Computed values

HgSbAs [P3m1, No. 156] / PET-OMAD-S (machine-learned potential) / G_VRH: 12.48 GPa / isotropic Young's modulus in the Voigt–Reuss–Hill (VRH) scheme: 33.57 GPa / elastic stiffness c11: 63.54 GPa / elastic stiffness c12: 27.08 GPa / elastic stiffness c13: 28.94 GPa / elastic stiffness c33: 38.65 GPa
Sn3Pb3Si2 [P3m1, No. 156] / MACE-MPA-0 (machine-learned potential) / G_VRH: 8.32 GPa / isotropic Young's modulus in the Voigt–Reuss–Hill (VRH) scheme: 22.96 GPa / elastic stiffness c11: 42.82 GPa / elastic stiffness c12: 24.98 GPa / elastic stiffness c13: 23.88 GPa / elastic stiffness c33: 59.90 GPa